Within PBE0-D3(BJ), the gas-phase reaction Ti(NHtBu)4 → Ti(NH2)(NHtBu)3 + Me2C=CH2 (remark: not checked against measurements) is found to have a ΔH‡ (298 K), one step of 257.3 kJ/mol and a single-step entropy of the transition state relative to the reactants at 298 K and 1 bar of -3 J/(mol K). Within harmonic transition-state theory on r2SCAN+rVV10//rev-vdW-DF2, MoH$_2$(ads) → MoH(ads) + H(ads) on hexagonal MoSi$_2$(10$\bar{1}$1) (Si termination) (remark: the same calculation in rev-vdW-DF2 missed its lab check on barriers; the barrier may be far too high, as the path may not begin at the reactant's lowest pose) is found to have a log₁₀(k_−1/s⁻¹), reverse step, per site with θ = 1 for each reacting adsorbate, T = 300 °C of 9.1. The $\mathrm{O_{P}}$ defect in zinc-blende GaP in F$\bar{4}$3m, No. 216 (charge state -1, free-carrier scattering neglected) was studied in PBEsol (partly with r2SCAN force constants) + T-matrix and Boltzmann transport (remark: the same calculation in r2SCAN missed its lab check on dopants that give free carriers; the defect's scattering is probably a little low; from a small supercell, whose images affect the defect strongly), where its threshold defect concentration (10% decrease in lattice thermal conductivity κ$_{lat}$, 300 K) equals 3.3e+18 cm⁻³ and its threshold defect concentration (50% decrease in lattice thermal conductivity κ$_{lat}$, 300 K) equals 5.8e+19 cm⁻³. the gas-phase dissociative ionization e⁻ + ScS → Sc + S⁺ + 2 e⁻ was studied in CCSD(T)//ωB97X-D3(BJ) (remark: not checked against measurements), where its thermochemical threshold E$_{th}$(0 K) equals 15.04 eV. An In atom (neighbours O at 2.09, 2.11, 2.13 and 2.58 Å; H at 1.88 Å; nearest metal In at 3.37 Å; 1.88 Å from the defect) at an O vacancy holding one H (charge +1; as H on metal; the missing O was bonded to 3 In; nearest metals In at 2.0 Å, In at 2.1 Å, In at 2.8 Å, In at 3.3 Å and In at 3.7 Å) in amorphous In-Zn oxide (In:Zn = 2:1) was studied in r²SCAN (remark: such values missed their lab check, which had only other elements; a learned potential made the glass), where its indium-115 quadrupolar coupling C_Q equals -182 MHz and its quadrupolar asymmetry equals 0.66. A Si atom (bonded to 4 O at 1.58 to 1.66 Å; 1.7 Å into the amorphous SiO2 from the interface) in a stack of SiO$_2$ on (11$\bar{2}$0) 4H-SiC was studied in PBEsol ΔSCF on HSE06 geometries (remark: atoms' shifts narrowly missed their lab check; one small model of the interface; the frozen core made Si's shifts 12% too large in test molecules; includes this model's interface dipole), where its Si 2p BE shift (reference: mean peak position inside the 4H-SiC) equals 1.90 eV, its Si 2p ΔBE (initial state only, vs. 4H-SiC interior average) equals 0.75 eV and its final-state screening component of the Si 2p XPS shift from the mean line in the bulk-like region of the 4H-SiC equals 1.15 eV. a freestanding Hf$_{0.5}$Zr$_{0.5}$O$_2$ membrane with (001) faces and 8 cation layers, derived from the polar oIII polymorph (Pca2_1) (P ∥ c, alternating Hf/Zr planes, 1 × (OH⁻ on the P+ face, H⁺ on the P− face) adsorbed per 26 Å²) was studied in one-shot HSE06 on r2SCAN+rVV10 orbitals and geometries (remark: this method missed its lab check; sensitive to the arrangement of H; the k-mesh can miss a band edge), where its ionisation energy I from bulk E$_v$ at the surface with positive bound charge equals 7.66 eV and its bulk-referenced ionization potential of the negatively polarized surface equals 7.37 eV. Within RPBE//r2SCAN+rVV10, the etch step (*Si)Si(OH)3 + H2O2(g) → *Si(OH) + Si(OH)4(g) (H2O2 breaking the last Si-Si back bond; once the site has reacted with 2 H2O) on Si(100)-(2×1), with one H on each dimer atom (1.18 nm² cell) (remark: not checked against measurements) is found to have an adsorption energy E$_{ads}$ prior to reaction, with negative values for exothermic adsorption of -0.12 eV, an energy of reaction between the separated reactants and the separated products of -5.26 eV, an energy of the adsorbed products relative to the separated reactants, before desorption of -5.21 eV and a product desorption energy of -0.05 eV. a proton bound to O at the 180° domain wall on (100) in tetragonal BaTiO3 (a and b fixed to the SrTiO$_3$ lattice, q = +1, defect site (0.5, 0, 0.5) in the paraelectric reference cell, 65 Å² of wall per defect, wall kept planar as it moves) was studied in r2SCAN on r2SCAN+rVV10 geometries (remark: not checked against measurements), where its E$_b$ of the pristine domain wall (same wall area) equals 0.312 eV. Within r2SCAN+rVV10, a C atom (bonded to 2 H, C and As; one of 3 alike) of gaseous triethylarsine (AsEt3) (isolated, in vacuum) is found to have an internuclear distance of the carbon-hydrogen bond of 1.09 angstrom, a C–C bond length of 1.52 angstrom and an internuclear distance of the carbon-arsenic bond of 1.98 angstrom. Within r2SCAN+rVV10//rev-vdW-DF2, the step MoO(OH)* + H* → MoO* + H$_2$O* on Mo$_5$Si$_3$(110) with Si termination (remark: the same calculation in rev-vdW-DF2 missed its lab check; the saddle is only one stage's, and another may be higher; a lower path, on which other bonds change too, may exist; DFT didn't follow the whole path) is found to have a transition-state energy relative to the separately adsorbed reactants of 2.02 eV. Within r2SCAN+rVV10, the reaction [C4H7O2]* + Ru(tmm)(CO)3 → [C4H7O2]Ru(tmm)(CO)2* + CO (Ru(tmm)(CO)3 = tricarbonyl(trimethylenemethane)ruthenium) at a full inhibitor layer of butanoic acid (bound by nPrCOOH + OH* → C4H7O2* + H2O; 3.4 per nm²), less one molecule per cell, on amorphous SiO$_2$ surface with an OH density of 4.1 nm⁻² (supercell area of 1.45 nm²) (remark: not checked against measurements; one patch of a glass that a learned potential made; the separated products may be too high; the slab has a lower form) is found to have an E(separated products) − E(separated reactants) of 0.95 eV. the Si-decorated (10$\bar{1}$2)[1$\bar{2}$10] symmetric tilt grain boundary in hcp Ru (substitutional at Ru site, 5.84 solute atoms/nm²) was studied in PBEsol + Landauer transport (remark: the same calculation in r2SCAN missed its lab check on pure metals' clean boundaries; may not be converged), where its solute contribution to the specific grain boundary resistance equals 0.019 fΩ m², its area-normalized resistance equals 0.563 fΩ m², its average probability of electron reflection equals 49.4 % and its Landauer G/A equals 0.8773 ×10¹⁵ S/m². The band of the Ge-H stretch of GeH bonded to three Ge (2 modes per cell) at the reacting site before the step Si2H6(g) → Si2H5* + H* (at two bonded surface atoms (bare Ge and bare Ge)) on otherwise H-covered Ge(110) (1.4 nm² cell) was studied in rev-vdW-DF2, where its intensity-weighted centroid of the harmonic frequencies equals 1937 cm-1. an isolated neutral Cr–Ru atom pair (lowest-energy spin-unrestricted solution found) was studied in scalar-relativistic r2SCAN, where its ⟨S²⟩(R = 0.6 Å) equals 6.01, its ⟨S²⟩(R = 0.7 Å) equals 2.04, its ⟨S²⟩(R = 0.8 Å) equals 2.06, its ⟨S²⟩(R = 0.9 Å) equals 2.09, its ⟨S²⟩(R = 1 Å) equals 2.04 and its ⟨S²⟩(R = 1.1 Å) equals 2.08. wurtzite AlN with Zr on 6.25% of the cation sites and compensating vacancies on 2.08% of the cation sites ((0001) film at +2% biaxial strain, one quasi-random Al44Zr3N48 cell) was studied in LDA (remark: not checked against measurements), where its static k value perpendicular to the c-axis at fixed strain equals 9.01 and its c-axis static dielectric constant, strain-clamped equals 12.87.